Calculated properties

Crystal	Symmetry	System	observed	Method	Remark	Surface energy [J m-2]
layered perovskite potassium tetrafluoromanganate(II)	-	(001) facet, 19.7 Å slab	-	rSCAN	doubtful: it includes the strain energy of another functional's geometry	0.25
Mg2PBr	R3m	(11-20) surface, 8.5 Å film	-	DFT-PBE	-	0.31
HfTiO4	Pc	(010) surface, 4.9 Å film	-	DFT (LDA)	-	1.05
tetragonal tungsten disilicide(110) slab	I4/mmm	11.4 Å slab	-	DFT-PBEsol	doubtful: it includes the strain energy of another functional's geometry	2.55
low cristobalite (silica)	-	(100) facet, 7.6 Å slab	SiO2 (amorphous): mean surface energy = 0.27 J/m² (surface enthalpy)	DFT-PBE	doubtful: it includes the strain energy of another functional's geometry	0.56
hcp Rh	P63/mmc	(0001) surface, 8.8 Å film	-	PET-MAD-S 1.6 (machine-learned potential)	-	2.33
ordered Hf0.5Zr0.5O2(010) slab	Cmmm	6.9 Å slab	-	PET-OMat-S (machine-learned potential)	-	0.72
KF	Fm-3m	(001) surface, 21.2 Å film	-	DFT-PBE	doubtful: it includes the strain energy of another functional's geometry	0.32